Simulation summary

formula  symmetry  system  theory  remark  result
Mg6Ag2Ga  P-3m1  neutral Ga antisite on the Ag site, simulation box of 36 atoms  OFR2  -  DOS near EF (about ±0.4 eV) 0.314 states/eV per atom
CaV3Sb4  Fmmm  vanadium-site W (site 1 of 2), 1-in-12 replacement  HSE03  -  DOS near EF (about ±0.4 eV) 0.614 states/eV per atom
VMoC  P3m1  -  HSE06  -  DOS near EF (about ±0.4 eV) 0.396 states/eV per atom
Hf2TiPt9  P4/mmm  neutral Ti-on-Hf antisite, 24-atom cell  TM  -  DOS near EF (about ±0.4 eV) 0.507 states/eV per atom
Ge2SbS3  P-1  Sb-site Se, 1-in-6 replacement  mBEEF  -  DOS near EF (about ±0.4 eV) 0.173 states/eV per atom
Pt4AgTe8  I-4m2  P substituting for Te (4-fold site), 1 in 16  OFR2  -  DOS near EF (about ±0.4 eV) 0.362 states/eV per atom
L12 PtNi3  -  Ni-site vanadium, 1-in-24 replacement  r2SCAN  doubtful  DOS near EF (about ±0.4 eV) 1.122 states/eV per atom; spin polarisation near the Fermi level -67.16 %; largest on-site spin moment 0.970 μ_B
Ru2PtAl3  Cmmm  -  HISS+SOC  -  DOS near EF (about ±0.4 eV) 0.174 states/eV per atom